With r²SCAN, we obtain for the zinc iridium sulfide ZnIr₂S₄ (space group Fd-3m) a volume of 17.8 Å³/atom.
Calculations on Sc₄SeS₄ (space group P-1) with r²SCAN yield a density of 3.59 g/cm³, an energy above competing phases of 0 meV/atom, a cohesive energy of 5.55 eV/atom and a states at Fermi level of 0.33 per eV per atom.